Computed values

With optB88-vdW on rev-vdW-DF2 geometries, we obtain for an ordered monolayer of the alcohol C10H5F17O (R-OH → RO* + ½ H2, R = 1H,1H,2H,2H-perfluorodecyl) on bare W(110) (2.36 molecules per nm², 1 per cell) (remark: not checked against measurements) a reaction energy per molecule (from the uncoated surface and the gas, negative if favourable) of -2.73 eV.
With rev-vdW-DF2, we obtain for an ordered monolayer of the carboxylic acid C8H8O2 (R-COOH → RCOO* + H*, R = benzyl, H* on a surface anion) on bare (10-10) surface of AlN (grafting density 4.32 molecules/nm², 2 per simulation cell) (remark: not checked against measurements) a reaction energy per molecule (from the uncoated surface and the gas, negative if favourable) of -4.36 eV and a reaction energy per area (from the uncoated surface and the gas, negative if favourable) of -18.8 eV/nm².
With optB88-vdW on rev-vdW-DF2 geometries, we obtain for an ordered monolayer of the thiol C12H26S (R-SH → RS* + ½ H2, R = dodecyl) on bare (100) surface of TiC (grafting density 4.29 molecules/nm², 2 per simulation cell) (remark: not checked against measurements) a reaction energy per molecule (from the uncoated surface and the gas, negative if favourable) of -2.07 eV.
With optB88-vdW on rev-vdW-DF2 geometries, we obtain for an ordered monolayer of the carboxylic acid C11H5F17O2 (R-COOH → RCOO* + ½ H2, R = 1H,1H,2H,2H-perfluorodecyl) on bare (0001)-oriented rhenium surface (grafting density 3.05 molecules/nm², 1 per simulation cell) (remark: not checked against measurements) a reaction energy per molecule (from the uncoated surface and the gas, negative if favourable) of -2.59 eV.
Calculations on an ordered monolayer of the carboxylic acid C12H25NO2 (R-COOH → RCOO* + H*, R = 11-aminoundecyl, H* on a surface anion) on bare monoclinic ZrO2(-111) (2.25 molecules per nm², 1 per cell) with r²SCAN+rVV10 on rev-vdW-DF2 geometries (remark: not checked against measurements) yield a reaction energy per molecule (from the uncoated surface and the gas, negative if favourable) of -3.52 eV.
With optB88-vdW on rev-vdW-DF2 geometries, we obtain for an ordered monolayer of the phosphonic acid C2H7O3P (R-PO(OH)2 → RPO3H* + H*, R = ethyl, H* on a surface anion) on bare TiO2(110) in the rutile structure (grafting density 5.23 molecules/nm², 2 per simulation cell) (remark: not checked against measurements; sensitive to the slab's thickness; not every molecule is bonded to the surface; a proton has passed between the heads, so the equation gives their average form) a reaction energy per molecule (from the uncoated surface and the gas, negative if favourable) of -2.19 eV.
With BEEF-vdW on rev-vdW-DF2 geometries, we obtain for an ordered monolayer of the phosphonic acid C6H2F5O3P (R-PO(OH)2 → RPO3H* + ½ H2, R = pentafluorophenyl) on bare (110)-oriented molybdenum surface (grafting density 2.86 molecules/nm², 1 per simulation cell) (remark: not checked against measurements) a reaction energy per molecule (from the uncoated surface and the gas, negative if favourable) of -2.51 eV and a work function of the uncoated surface of 4.79 eV.
With r²SCAN+rVV10 on rev-vdW-DF2 geometries, we obtain for an ordered monolayer of the phosphonic acid C6H7O3P (R-PO(OH)2 → RPO3H* + H*, R = phenyl, H* on a surface anion) on Al2O3(1-102) (α phase, clean surface) (grafting density 4.11 molecules/nm², 2 per simulation cell) (remark: not checked against measurements; protons moved, so the layer isn't quite the equation's product) a reaction energy per molecule (from the uncoated surface and the gas, negative if favourable) of -4.71 eV.
With rev-vdW-DF2, we obtain for an ordered monolayer of the sulfonic acid C18H38O3S (R-SO3H → RSO3* + ½ H2, R = octadecyl) on bare (111)-oriented gold surface (grafting density 4.58 molecules/nm², 1 per simulation cell) (remark: not checked against measurements; without the herringbone reconstruction) a reaction energy per molecule (from the uncoated surface and the gas, negative if favourable) of -1.59 eV, a reaction energy per area (from the uncoated surface and the gas, negative if favourable) of -7.3 eV/nm² and a work function of the uncoated surface of 5.44 eV.
Calculations on an ordered monolayer of the phosphonic acid C11H25O4P (R-PO(OH)2 → RPO3H* + ½ H2, R = 11-hydroxyundecyl) on bare (111)-oriented iridium surface (grafting density 5.24 molecules/nm², 1 per simulation cell) with rev-vdW-DF2 (remark: not checked against measurements; a thicker slab probably binds a little more strongly) yield a reaction energy per molecule (from the uncoated surface and the gas, negative if favourable) of -2.09 eV and a reaction energy per area (from the uncoated surface and the gas, negative if favourable) of -10.9 eV/nm².
Calculations on an ordered monolayer of the phosphonic acid C10H6F17O3P (R-PO(OH)2 → RPO3* + H2, R = 1H,1H,2H,2H-perfluorodecyl) on bare Rh(111) (3.22 molecules per nm², 2 per cell) with rev-vdW-DF2 (remark: not checked against measurements) yield a reaction energy per molecule (from the uncoated surface and the gas, negative if favourable) of -1.51 eV, a reaction energy per area (from the uncoated surface and the gas, negative if favourable) of -4.8 eV/nm² and a work function of the uncoated surface of 5.45 eV.
Calculations on an ordered monolayer of the carboxylic acid C19H38O2 (R-COOH → RCOO* + H*, R = octadecyl, H* on a surface anion) on clean wurtzite ZnO(10-10) (grafting density 2.98 molecules/nm², 1 per simulation cell) with BEEF-vdW on rev-vdW-DF2 geometries (remark: not checked against measurements) yield a reaction energy per molecule (from the uncoated surface and the gas, negative if favourable) of -3.27 eV.
Calculations on an ordered monolayer of the thiol C6H6S (R-SH → RS* + H*, R = phenyl, H* on a surface anion) on bare SnO2(110) in the rutile structure (grafting density 4.66 molecules/nm², 2 per simulation cell) with rev-vdW-DF2 (remark: not checked against measurements; sensitive to the slab's thickness) yield a reaction energy per molecule (from the uncoated surface and the gas, negative if favourable) of -1.53 eV and a reaction energy per area (from the uncoated surface and the gas, negative if favourable) of -7.1 eV/nm².
With optB88-vdW on rev-vdW-DF2 geometries, we obtain for an ordered monolayer of the thiol C7H8S (R-SH → RS* + ½ H2, R = benzyl) on bare Ag(111) (4.63 molecules per nm², 2 per cell) (remark: not checked against measurements; without the metal adatoms that real thiolates bind) a reaction energy per molecule (from the uncoated surface and the gas, negative if favourable) of -1.33 eV.
With rev-vdW-DF2, we obtain for an ordered monolayer of the carboxylic acid C13H26O2 (R-COOH → RCOO* + H*, R = dodecyl, H* on a surface anion) on bare GaN(10-10) (4.06 molecules per nm², 2 per cell) (remark: not checked against measurements) a reaction energy per molecule (from the uncoated surface and the gas, negative if favourable) of -3.95 eV and a reaction energy per area (from the uncoated surface and the gas, negative if favourable) of -16.0 eV/nm².
Calculations on an ordered monolayer of the thiol C18H38S (R-SH → RS* + H*, R = octadecyl, H* on a surface anion) on bare GeO2(110) in the rutile structure (grafting density 3.74 molecules/nm², 2 per simulation cell) with BEEF-vdW on rev-vdW-DF2 geometries (remark: not checked against measurements; sensitive to the slab's thickness) yield a reaction energy per molecule (from the uncoated surface and the gas, negative if favourable) of -1.87 eV.
Calculations on an ordered monolayer of the sulfonic acid C8H18O3S (R-SO3H → RSO3* + H*, R = octyl, H* on a surface anion) on bare tetragonal SrTiO3(001), TiO2-ended (3.3 molecules per nm², 1 per cell) with optB88-vdW on rev-vdW-DF2 geometries (remark: not checked against measurements) yield a reaction energy per molecule (from the uncoated surface and the gas, negative if favourable) of -3.70 eV.
With r²SCAN+rVV10 on rev-vdW-DF2 geometries, we obtain for an ordered monolayer of the amine C12H27N (R-NH2 → RNH2*, R = dodecyl) on bare (111)-oriented platinum surface (grafting density 4.28 molecules/nm², 2 per simulation cell) (remark: not checked against measurements) a reaction energy per molecule (from the uncoated surface and the gas, negative if favourable) of -2.08 eV and a work function of the uncoated surface of 5.84 eV.
With optB88-vdW on rev-vdW-DF2 geometries, we obtain for an ordered monolayer of the thiol C10H5F17S (R-SH → RS* + ½ H2, R = 1H,1H,2H,2H-perfluorodecyl) on bare (110) surface of NiAl (grafting density 2.89 molecules/nm², 1 per simulation cell) (remark: not checked against measurements) a reaction energy per molecule (from the uncoated surface and the gas, negative if favourable) of -2.21 eV.